Calculated properties

Within r2SCAN, Se on the O site (SeO) in monoclinic Ga2O3 (threefold-coordinated O site with two octahedral Ga neighbors, charge state +2, Se relaxed off-site) is found to have a displacement of Se from the lattice site of 0.65 Å.